First-principles data

Crystal, Space group, Case, Method, Remark, Result
tetragonal MgTi2Pd3, P4/mmm, -, PBEsol, -, second-order elastic constant C33 207.1 GPa; second-order elastic constant C44 79.06 GPa; Hill-averaged Poisson ratio 0.327; polycrystalline P-wave velocity 5.178 km/s; transverse sound velocity v_t of the polycrystalline aggregate 2.627 km/s; θ_D from elastic constants 353.9 K
Sr2TiRuO6, Fm-3m, -, MACE-MPA-0 (machine-learned potential), -, formation enthalpy -2.62 eV per atom
monoclinic Zr4CN3, P2/m, -, r2SCAN, -, lattice parameter along the a axis 5.520 Å; unit-cell parameter b 3.212 Å; unit-cell edge length c 5.554 Å; volumetric mass density 7.062 g/cm³; average nearest-neighbour interatomic distance 2.301 Å; angle β between the conventional lattice vectors a and c 90.09 degrees
rhombohedral Ga3BSb4, R3m, -, PET-OMat-S (machine-learned potential), -, formation enthalpy 0.11 eV per atom
cubic ZrIrBi, F-43m, -, PBEsol, -, mean atomic volume 21.9 Å³/atom
orthorhombic ReNi5, Cmmm, -, MACE-MPA-0 (machine-learned potential), -, mean atomic volume 11.6 Å³/atom
HfSn2S4Se2, Cm, -, LDA, -, mean atomic volume 22.8 Å³/atom
CoAl, R-3m, -, r2SCAN, -, mean atomic volume 11.2 Å³/atom
tetragonal Sr2SnAgN, P4/mmm, -, PET-OMAD-S (machine-learned potential), -, mean atomic volume 24.1 Å³/atom
monoclinic ScVO4 (scandium vanadate), P2/c, "-2.4% uniaxial deformation along [010], cell otherwise fixed", PBEsol, -, "elastic strain energy 3.755 meV/atom; σ (uniaxial, tension positive) -5.266 GPa"
rhombohedral KLaTl2I6, R3, -, optB88-vdW, doubtful: it includes the strain energy of another functional's geometry, formation enthalpy -1.48 eV per atom
cubic Sc3WO, Pm-3m, -, PBEsol, -, "free-carrier plasma energy averaged over all directions 3.905 eV; product of resistivity and electron mean free path, averaged over directions 15.17 10⁻¹⁶ Ω m²; Hill-averaged Poisson ratio 0.271; polycrystalline P-wave velocity 5.766 km/s; transverse sound velocity v_t of the polycrystalline aggregate 3.230 km/s; θ_D from elastic constants 424.4 K"
orthorhombic TiCuAl6, Cmmm, -, PET-OMAD-S (machine-learned potential), without LO-TO splitting, highest-frequency Γ mode without LO–TO splitting 348 cm^-1
ScGaAlN3, Imm2, -, PET-OMAD-S (machine-learned potential), -, lowest zone-center optical phonon frequency (negative if imaginary) 154.9 cm^-1; average lattice thermal conductivity at 300 K 7.638 W/m-K; lattice thermal conductivity (κ_xx + κ_yy + κ_zz)/3 at 300 K with one isotope per element 7.654 W/m-K
rhombohedral Zr2B, R-3m, -, HSE06, -, formation enthalpy -0.53 eV per atom
cubic LiTiIrSi, F-43m, -, PBEsol, -, mean atomic volume 13.0 Å³/atom